First-principles data

Within revTPSS, NaCl-type chromium monocarbide (under biaxial strain of +1.6% in the (110) plane) is found to have a DOS within ~0.2 eV of E_F of 0.739 states/eV per atom, an average Fermi velocity of 2.487 10⁵ m/s, a near-E_F spin polarization of 61.49 % and a maximum spin magnetic moment on a single atom of 1.867 μ_B.
Within vdW-DF3-opt2, cubic Ir₃V (Pm3̄m) is found to have a DOS within ~0.2 eV of E_F of 0.562 states/eV per atom, an average Fermi velocity of 4.723 10⁵ m/s and a relative energy vs. the P63/mmc polymorph of 23.16 meV atom⁻¹.
tetragonal BaCuFP (P4/nmm) was studied in r2SCAN+rVV10, where its DOS within ~0.2 eV of E_F equals 0.333 states/eV per atom.
Within HSEsol, Cu3Al (Pmm2) is found to have a DOS within ~0.2 eV of E_F of 0.240 states/eV per atom and an average Fermi velocity of 10.10 10⁵ m/s.
orthorhombic N₄TaTiZr₂ (Pmm2) (fixed HfZr₂TiN₄ cell) was studied in PBEsol, where its DOS within ~0.2 eV of E_F equals 0.380 states/eV per atom.
Within r2SCAN, SrAu2Ga (R-3m) is found to have a DOS within ~0.2 eV of E_F of 0.410 states/eV per atom, an average Fermi velocity of 8.922 10⁵ m/s, a direction-averaged ω_p of 6.449 eV, a Drude plasma frequency for light polarized in the basal plane of 7.652 eV, a direction-averaged ρλ of 12.12 10⁻¹⁶ Ω m² and a ρ_0λ within the basal plane of 8.776 10⁻¹⁶ Ω m².
Within LAK, Zr2RuAl3 (R-3m) is found to have a DOS within ~0.2 eV of E_F of 0.766 states/eV per atom.
Within BLYP+U, tetragonal CaInSY₂ (P4/mmm) (fixed CaLa₂InS cell) is found to have a DOS within ~0.2 eV of E_F of 0.624 states/eV per atom.